- LaYTaNbO8 (space group P2): DFT-PBEsol avg. distance from Ta to its 6 NNs 2.021 Å, avg. distance from Nb to its 6 NNs 2.025 Å